Simulation summary

Mn$_{2}$Nb Laves phase, uniaxially strained by -1% along [11$\bar{2}$0]
functional: MACE-MPA-0 (machine-learned potential)
elastic strain energy: 0.676 meV/atom
uniaxial stress (tension positive): -1.649 GPa

K$_{2}$La$_{2}$O$_{7}$Sr$_{3}$ [#71]
functional: DFT-PBEsol
lattice parameter a: 3.758 Å
cell length b: 4.971 Å
lattice constant c: 27.13 Å
crystallographic density D$_{x}$: 4.788 g/cc
average distance from each atom to its closest neighbor: 2.404 Å
min. O–1NN distance: 2.288 Å

anhydrite (CaSO4) [Cmcm], -3% biaxial strain in the (010) plane
functional: DFT-PBEsol
largest S–ligand distance in the first coordination shell: 1.480 Å
lattice strain Δd/d$_{0}$ of the (010) planes: 1.690 %

rutile titanium(IV) oxide, (100) plane strained biaxially by -1.5%
functional: PBE0
computed bandgap: 4.17 eV
lab value: unstrained TiO2 (rutile, P42/mnm): band gap 3.0 eV